First-principles data

Calculations on Ti₃NbTa₂C₃ (P3m1) (constrained to the Ta₂NbMo₃C₃ lattice) with DFT-r2SCAN yield an electronic density of states near the Fermi level (within about 0.2 eV) of 0.909 states/eV per atom.